Computed values

## hydroxylated wurtzite-phase ZnO(101̄0) carrying 3.0 terminal and 3.0 bridging OH with 3.0 co-adsorbed H₂O per nm², W atom (in F5W; bonded to 5 F, and to O of the surface) of the adsorbed product of the step O-H* + WF6 → O-WF5* + HF, surface coverage 0.75 nm⁻²
PBEsol ΔSCF on r2SCAN+rVV10 geometries results
remark: not checked against measurements; the product may have lower forms; less sure, as electrons probably drifted into a level that the hole pulls down; less sure for a transition metal in a compound
W 4f7/2 core-level shift with respect to W bound to 6 F atoms in gaseous WF₆: -3.76 eV

## otherwise unpassivated Ge(001)-(2×1), reaction Ga(CH3)2* → GaCH3* + CH3* (decomposition of an adsorbed fragment; the group's CH3 moves to a surface Ge atom that is three or more bonds from its site, and its Ga atom bonds to a surface Ge atom that is two bonds from its site) at the two atoms of one dimer (Ge-Ga(CH3)2 and Ge-CH3), surface cell area 2.56 nm²
r2SCAN+rVV10 results
remark: this method missed its lab check on barriers; may be too high, as neighbouring dimers tilt alike at a saddle
forward activation energy: 0.47 eV
reverse activation barrier Ea(rev): 0.80 eV

## non-crystalline InGaZnO₄ carrying 6.9 OH per nm² of surface, surface O atom (bonded to Ga and In, and to Zn of the adsorbate; 0.4 Å below the adsorbate-free surface's top heavy atom; one of 2 alike) beside the adsorbed product of the step O-H* + O-ZnEt* → (O)2Zn* + C2H6 (earlier: ZnEt2 binds at O-H and loses Et as C2H6), surface coverage 0.86 nm⁻²
HSE06 ΔSCF on r2SCAN+rVV10 geometries results
remark: its lab check passed, but had no case like this; one small patch, and a learned potential made the glass; the surface is metastable, as it has a lower form; the product may have lower forms
O 1s binding energy (referenced to the vacuum level of the adsorbate-free surface, calibrated to one measured line): 534.99 eV
O 1s binding energy shift relative to the substrate peak: 0.46 eV

## hydroxylated monoclinic HfO2(-111), with 2.3 terminal OH and 2.3 bridging OH per nm², band of the O-H stretch of OH bonded to Hf (one mode per cell) at the reacting site before the step O-H* + MoOCl4 → O-MoOCl3* + HCl, 1.3 nm² cell
rev-vdW-DF2 results
remark: other bonds also changed, which the equation doesn't show
average length of the stretching bonds: 0.972 Å

## SiO₂(101) (α-cristobalite, 4.9 single silanols/nm²), band of the O-H stretch of weakly hydrogen-bonded OH bonded to Si (the higher in wavenumber of 2 such; 3 modes per cell) at the reacting site before the step O-H* + HfBr4 → O-HfBr3* + HBr, 1.6 nm² supercell
PBEsol results
remark: not checked against measurements; rough, from few k-points
infrared intensity per cell, sum of the two in-plane polarizations: 1200 km/mol

## *CH₃CH₂I → *CH₃CHI + *H on Ir(111) predosed with iodine to 4.8 atoms nm⁻², 1.03 nm² surface supercell
harmonic transition-state theory on r2SCAN+rVV10//rev-vdW-DF2 results
remark: the same calculation in rev-vdW-DF2 missed its lab check on clean surfaces' barriers; an adsorbed state may be short-lived
log10 of the site-normalized backward rate constant in s⁻¹ at unit coverages, 300 °C: 5.5

## ZrO₂ (Pca2₁, #29), polar orthorhombic, axes b < c < a, uniaxial tension along [010], other stresses relaxed
r²SCAN results
transverse strain along [100] at 1% tensile strain: -0.3 %
transverse strain along [100] at 2.5% tensile strain: -0.7 %
transverse strain along [100] at 5% tensile strain: -1.4 %
transverse strain along [100] at 7.5% tensile strain: -2.1 %
transverse strain along [100] at 10% tensile strain: -2.7 %
transverse strain along [100] at 12.5% tensile strain: -3.6 %

## Ga₂O₃ with an amorphous structure, O atom (bonded to 2 Ga; to 3 Ga without the defect; 1.86 Å from the defect) at interstitial H (charge -1; as a hydroxyl; nearest metals Ga at 2.5 Å, Ga at 2.5 Å, Ga at 2.8 Å, Ga at 2.9 Å and Ga at 3.1 Å)
HSE06 on r2SCAN geometries results
remark: such values missed their lab check; a learned potential made the glass; metals trap two of the electrons; the sign means little, as η is near 1
¹⁷O QCC (C_Q): 4.67 MHz

## niobium (110) surface, bare before adsorption, with 13.0 × 10¹⁴ S atoms/cm² adsorbed, reaction 1/2 S2(g) → S(surface), surface unit cell of 0.92 nm²
r2SCAN+rVV10 results
remark: this method missed its lab check; a rebuilt layer, which a real surface needn't reach
mean energy of reaction for building up this coverage from zero: -3.55 eV
mean differential reaction energy over the coverage step from 9.8 per nm² to this coverage: -2.98 eV

## hydroxylated h-La₂O₃(0001) with 10.0 OH nm⁻², N atom (in C6H18N3Ta; bonded to 2 C and Ta; N-C 1.44 Å, N-Ta 2.08 Å; one of 2 alike) of the adsorbed product of the step O-H* + O-Ta(NMe2)4* → (O)2Ta(NMe2)3* + HNMe2 (earlier: Ta(NMe2)5 binds at O-H and loses NMe2 as HNMe2), surface coverage 0.83 nm⁻²
r2SCAN ΔSCF on r2SCAN+rVV10 geometries results
remark: its lab check passed, but had no case like this; one of several forms of this termination; the surface is metastable, as it has a lower form; the product may have lower forms; a little less sure, as it converged slowly
N 1s binding energy (referenced to the vacuum level of the adsorbate-free surface, calibrated to one measured line): 400.75 eV

## the gas-phase protolysis Rh(CH2CHCHCH2)Cp + CH3OH → Rh(CH2CHCHCH2)(CH3O) + CpH
PW6B95-D3(BJ)//ωB97X-D3(BJ) results
remark: the same calculation in ωB97M-V missed its lab check on activation energies; the saddle lies below the separated products
H(TS) − H(separated reactants) at 298 K on the singlet (S = 0) surface: 139.5 kJ/mol

## WSi₂ (I4/mmm, #139), interstitial germanium (Geᵢ) diffusion
RPBE on r2SCAN geometries results
remark: not checked against measurements; may not be converged with the cell's size
dissolution energy of Ge at the rate-limiting saddle point (reference: bulk germanium): 8.75 eV

## C-type (bixbyite) In₂O₃(111) without adsorbates, surface O atom (bonded to 3 In, and to C of the adsorbate; 0.1 Å above the adsorbate-free surface's top heavy atom) beside intact adsorbed acetylacetone (enol), surface coverage 0.56 nm⁻²
r2SCAN ΔSCF on r2SCAN+rVV10 geometries results
remark: at best metastable, as a reacted form is lower
O 1s binding energy (referenced to the vacuum level of the adsorbate-free surface, calibrated to one measured line): 536.05 eV
O 1s binding energy shift relative to the substrate peak: 1.11 eV
initial-state O 1s chemical shift referenced to the substrate signal: 0.50 eV
ΔBE_final(O 1s) vs. substrate peak: 0.61 eV

## H/Si(100)-(2×1) at 1 ML coverage (one H on each dimerized Si), band of the bend of CH bonded to two C and Si (mixed with the bend of CH bonded to two C; C-C stretch of CH bonded to two C; the 3rd highest in wavenumber of 3 such; one mode per cell) at the reacting site after the step Si-H* + CoCp2 → Si-C5H5* + CoH(C5H5), 1.2 nm² supercell
rev-vdW-DF2 results
remark: the product may have lower forms
wave number (harmonic): 927 1/cm

## Ga3AlP4 (P-43m), Sr on Ga's site, an ordered alloy
DD-RSH-CAM results
remark: a charge may not be stable; this method missed its lab check
(+/0) CTL above the VBM: 0.07 eV
(+/0) CTL below the CBM: 2.31 eV

## the reaction Si2H6* → 2 SiH3* on Rh(111) precovered with 1.3 hfac per nm², 1.57 nm² cell, hfac: hexafluoroacetylacetonate
RPBE//rev-vdW-DF2 results
remark: it may split as it lands; the path may rise further; only an estimate, as no saddle converged; further bonds break past the saddle; the reactant is unbound in this method, so this means little
activation energy from the adsorbed reactant: 0.43 eV